[ωB97X-D3(BJ)] first-order saddle point on the gas-phase protolysis pathway from GeH3NH2 + NH3 to GeH2(NH2)2 + H2, singlet-state reaction: imaginary-mode wavenumber (magnitude) = 1320 cm^-1, length of the additional Ge-H bond between the two reactants = 2.09 Å, Ge-H Mayer bond order (extra bond between the reactants) = 0.12, Hirshfeld group charge Q of the atoms originating from the first reactant = -0.15 e
[r2SCAN] tantalum interstitial in amorphous Si2N2O, q = +1, ensemble mean over amorphous models, lowest-energy site in each (remark: a learned potential made the glass; the guest binds to a flaw of the glass in some cells): net spin magnetization = 0.7 μB
[RPBE//rev-vdW-DF2] reaction 106/5 CuAl(s) + Cu(acac)2(g) → 37/15 Cu9Al4(s) + 4/3 Al2O3(s) + 13/6 Al4C3(s) + 7/2 CH4(g), acac: acetylacetonate (remark: this method missed its lab check, putting depositions too far uphill): electronic energy change of the reaction, ΔE = -13.02 eV, reaction free energy at 200 °C with each gas at 1 bar = -14.05 eV, reaction free energy at 300 °C with each gas at 1 bar = -14.16 eV, reaction free energy at 400 °C with each gas at 1 bar = -14.30 eV
[r2SCAN] Ni_Ti substitutional defect at the (131) twin boundary in C54-type TiSi2, substituting on the most open Ti site, one solute atom per 0.73 nm², with a the shortest axis and c the longest (remark: not checked against measurements): segregation energy relative to a substitutional site in bulk TiSi2 (negative = favorable segregation) = -0.79 eV